First-principles data

Ga5As4Bi (Imm2) / GGA-PBEsol / lowest optical phonon at the zone centre (negative if imaginary): 35.40 cm⁻¹
CuGaSTe (I212121) / r2SCAN meta-GGA / lowest optical phonon at the zone centre (negative if imaginary): 59.97 cm⁻¹